Formula; Space group; Case; Theory; Remark; Result
Li₂Rb₂STe; P4mm, no. 99; -; PET-OMat-S (machine-learned potential); -; average volume per atom 28.5 Å3/atom
In₂AgCuSb₂S₈; Imm2, no. 44; -; PET-OMat-S (machine-learned potential); -; average volume per atom 22.8 Å3/atom
ferroelectric LiNbO3; R3c; Zn substituting for Nb, 1 in 8; r2SCAN-L; doubtful: it includes the strain energy of another functional's geometry; substitutional energy 10.59 eV
chalcopyrite CuGaSe2; I-42d; Mo substituting for Ga, 25% Mo; PBEsol+DMFT; -; "max. long-lived d moment (PM state) 0.982 Bohr magnetons; maximum instantaneous local moment of a d shell 1.835 Bohr magnetons"
MgZrSb2; P-3m1; (10-10) surface, 14.1 Å film; r2SCAN meta-GGA; -; density of states within about 0.2 eV of the Fermi energy 0.296 states/eV per atom
Pd5Se4; P21/c; (001) surface, 10.8 Å film; HSE06 hybrid DFT; -; workfunction 5.39 eV
BiAg₃Au₄; Pmma, no. 51; neutral gold-on-silver antisite (site 1 of 3), 32-atom cell; DFT (PBEsol); doubtful; density of states within about 0.4 eV of the Fermi energy 0.279 states/eV per atom
Y₄AsTe₃(100) surface; I4/mmm, no. 139; 9.0 Å film; N12; doubtful: it includes the strain energy of another functional's geometry; surface energy σ 0.41 J m-2
Ni₆PdCo₃; P2₁/m, no. 11; iron replacing palladium, 1 in 4; DFT (PBEsol); -; substitutional energy -0.34 eV
Ge₇Si₄C; Cm, no. 8; neutral germanium-site vacancy (site 4 of 7), 36-atom cell; DFT (PBEsol); -; density of states within about 0.4 eV of the Fermi energy 0.171 states/eV per atom
HfCuTlS₃(110) surface; Cmcm, no. 63; 7.1 Å film; r2SCAN+SOC; doubtful: it includes the strain energy of another functional's geometry; surface energy σ 0.51 J m-2
VP₂O₇; P1, no. 1; nitrogen replacing oxygen (site 2 of 4), 1 in 28; HSE06 hybrid DFT; -; "calculated maximum gap around the Fermi energy 3.160 eV; calculated HOMO-LUMO gap 3.160 eV; net spin magnetization integrated over the cell 3 Bohr magnetons; maximum spin magnetic moment on a single atom 0.778 Bohr magnetons"
WTa₂CN₂; P1, no. 1; -; DFT (PBEsol); doubtful: it relaxed to a cell whose proportions differ from the given one's by over 8%; density of states within about 0.4 eV of the Fermi energy 0.154 states/eV per atom
Sn₂Pb₃S₃Te₂; Cm, no. 8; phosphorus replacing sulfur (next to 5 Pb and 1 Sn), 1 in 9; optPBE-vdW; doubtful: it includes the strain energy of another functional's geometry; substitutional energy 1.75 eV
ReMo₃S₆Te₂; Pmm2, no. 25; neutral tellurium-on-sulfur antisite (site 3 of 3), 24-atom cell; HSEsol; -; density of states within about 0.4 eV of the Fermi energy 0.168 states/eV per atom
CrVTi₄N₆; C2/m, no. 12; neutral titanium-site vacancy (site 1 of 2), 24-atom cell, from the pure elements; DFT (PBEsol); -; formation energy E_f 3.23 eV
Si5C; Cm; Sb substituting for Si (site 5 of 10), 10% Sb; GFN1-xTB (tight binding); -; density of states within about 0.4 eV of the Fermi energy 0.266 states/eV per atom
RbSbF₃Br(010) surface; P1̄, no. 2; 20.4 Å film; r2SCAN meta-GGA; -; IP 6.14 eV
Sc2CuS2Te2O14; P-1; -; DFT (PBEsol); -; E_f -1.87 eV per atom
elpasolite-type FeLiK₂F₆; Fm3̄m, no. 225; neutral lithium interstitial, 30-atom cell, from the pure elements; r2SCAN+rVV10; doubtful: it includes the strain energy of another functional's geometry; formation energy E_f -1.02 eV
BiSO₃F; P2₁/m, no. 11; -; TASK; -; reciprocal of the direction-averaged inverse hole effective mass 1.124 m₀
YSc7N8; Fm-3m; neutral Y-on-Sc antisite (site 1 of 2), 32-atom cell; r2SCAN meta-GGA; -; "average nearest-neighbor outward relaxation at the defect site 0.061 angstrom; maximum change in position of a host atom 0.069 angstrom"
Na₂FrP(100) surface; Pmmn, no. 59; 9.9 Å film; DFT (PBEsol); -; IP 2.81 eV
Hf2TiGa2; P4/mbm; (100) surface, 6.9 Å film; HSE06 hybrid DFT; -; workfunction 4.01 eV
SnInNi₆; P4/mmm, no. 123; -; r2SCAN meta-GGA; -; "density of states within about 0.4 eV of the Fermi energy 0.722 states/eV per atom; spin polarisation near the Fermi level -39.94 %; maximum spin magnetic moment on a single atom 0.283 Bohr magnetons"
HgZn2S3; Imm2; (100) surface, 5.8 Å film; DFT (PBEsol); -; CBM depth below vacuum 4.09 eV
InCo₂Mn; Fm3̄m, no. 225; -; HSE06 hybrid DFT; -; magnetic moment per atom 1.74 Bohr magnetons per atom
RhFeBaAs₂(100) surface; I4̄m2, no. 119; 7.9 Å film; WC; -; "density of states within about 0.2 eV of the Fermi energy 0.680 states/eV per atom; spin polarisation near the Fermi level -30.29 %; maximum spin magnetic moment on a single atom 2.033 Bohr magnetons"
Ta₃Zr₂C₅; I4/mmm, no. 139; -; optB86b-vdW; doubtful: it includes the strain energy of another functional's geometry; E_f -0.81 eV per atom
Sn₂NiMg; Cmmm, no. 65; -; DFT (PBEsol); -; bulk modulus B 71 GPa
AgScCs₂F₆(110) surface; Fm3̄m, no. 225; 9.5 Å film; DFT (PBEsol); -; calculated direct gap Eg,dir 2.650 eV
Pd₄WHf₃Si₄; Pm, no. 6; -; HSE06 hybrid DFT; -; average volume per atom 15.5 Å3/atom